According to r2SCAN+D3(BJ)+SOC, a (100)-oriented tetragonal Au4In2SnSb surface in I4/mmm (14.0 Å slab) has a work function of 4.35 eV.
At the vdW-DF2 level, a (101)-oriented tetragonal Ti2TaNi2Al5 surface in P4/mbm (7.1 Å slab) shows a work function of 4.34 eV.
At the LDA level, a (010)-oriented orthorhombic Sc2SbBi surface in Pbcm (10.8 Å slab) shows a work function of 4.92 eV.
At the HSE06 level, a (0001)-oriented trigonal Co2GaGe2 surface in P-3m1 (9.4 Å slab) (remark: doubtful) shows a work function of 4.69 eV.